| Crystal | Symmetry | Functional | Bulk modulus [GPa] |
|---|---|---|---|
| cubic CuIr3 | Pm-3m | GGA-PBEsol | 321 |